DFT results

According to r2SCAN+rVV10//rev-vdW-DF2, the reaction CH3CH2CHC* → CH3CHCHC* + H* on Ru/Si-terminated CsCl-type RuSi(110) (remark: not checked against measurements) has a ΔE_rxn (species adsorbed separately) of 0.26 eV.
According to HSE06, Si replacing Hf in the Mo(110)/m-HfO₂(010)/Mo(110) MIM stack (2.9 Å from the electrode's outer plane at interface 1, at a site bonded to 1 Mo + 5 O, 9.4×10¹³ per cm²) (remark: one site in one model; includes another atom's leaving its site; a hybrid's energy for a metal is a doubtful reference; not checked against measurements) has an energy of formation with respect to silicon and hexagonal close-packed hafnium, evaluated at the electrode Fermi level of 3.11 eV.
According to DLPNO-CCSD(T)/CBS//B3LYP-D4 plus ωB97M-V/SMD solvation, the cleavage of the Si–Cl bond in SiH(SiH₃)₂–Cl (a cluster model of halogen-etched silicon) by HF in aqueous solution (3 further explicit waters, etchant at 1 mol/L, associative path) (remark: this method missed its lab check; in ωB97M-V/SMD it lies below a neighboring minimum, so is no barrier from that side) has a ΔG_TS2 (Si-Cl breaking + H transfer, T = 25 °C, relative to the free reactants) of 12.4 kJ mol⁻¹.
According to PBEsol + defect scattering theory, a Cl substitutional on Si (Cl(Si)) in NiSi (Pnma, no. 62) (remark: not checked against measurements) has a direction-averaged residual resistivity per atomic percent in the dilute limit of 35.6 μΩ cm per at.%.